CdP2Rb2Sr (P-4m2) was studied in WC (remark: doubtful), where its hole mass (harmonic mean over directions) equals 1.035 m_e.

Within DFT-r2SCAN, AlB3N4 (Amm2) is found to have a hole mass (harmonic mean over directions) of 1.144 m_e.

Within r2SCAN+D3(BJ), Ga2In4SSe5 (P3m1) (external pressure of 8 GPa) is found to have a hole mass (harmonic mean over directions) of 0.293 m_e.

AgF6Rb2Tl (C2/m) (uniaxial [100] strain of -1%) was studied in DFT-r2SCAN (remark: doubtful), where its hole mass (harmonic mean over directions) equals 1.963 m_e.

Within vdW-DF, carbon dioxide (P42/mnm) (remark: doubtful) is found to have a hole mass (harmonic mean over directions) of 3.784 m_e.

6H-SiC (P63mc) was studied in TM (remark: doubtful: the result may have an error that comes from the set-up or the analysis), where its hole mass (harmonic mean over directions) equals 0.631 m_e. Experimentally, it has a hole mass of 1 m_e (6H, single overall value).

Within r2SCAN+D3(BJ), Xe (Im-3m) (remark: doubtful) is found to have a hole mass (harmonic mean over directions) of 1.599 m_e.

BC5Cl2MnO5 (Fdd2) (external pressure of 2 GPa) was studied in r2SCAN+D3(BJ) (remark: doubtful), where its hole mass (harmonic mean over directions) equals 7.070 m_e.

Within DFT (LDA), C2H6Hg (P21/c) (remark: doubtful) is found to have a hole mass (harmonic mean over directions) of 2.093 m_e.

CaO8Rb2Se2 (R-3m) (ε_biax = -2.25% in the (0001) plane) was studied in vdW-DF-C09, where its hole mass (harmonic mean over directions) equals 4.275 m_e.

Within DFT-r2SCAN, CaCu2Se2 (P-3m1) is found to have a hole mass (harmonic mean over directions) of 0.331 m_e.

C6H9N3S2 (P21) (ε_biax = -1.5% in the (001) plane) was studied in rVV10 (remark: doubtful), where its hole mass (harmonic mean over directions) equals 3.599 m_e.

Within DFT-PBEsol, CaO6PbTe (P312) (remark: doubtful) is found to have a hole mass (harmonic mean over directions) of 3.920 m_e.

Within HLE16, Sr3In2O6 (I4/mmm) (-0.75% biaxial strain in the (001) plane) is found to have a hole mass (harmonic mean over directions) of 1.445 m_e.

Within rVV10, tin monoselenide (P21/m) (uniaxial [100] strain of -2%) is found to have a hole mass (harmonic mean over directions) of 0.104 m_e, an energy relative to the unstrained cell of 0.811 meV/atom and a uniaxial stress, positive in tension of -0.469 GPa. In the lab, unstrained SnSe (orthorhombic, Pnma) shows a hole mass of 0.15 m_e (density-of-states).

Within LMBJ, ordered Si0.5Ge0.5 (I-4) is found to have a hole mass (harmonic mean over directions) of 0.191 m_e.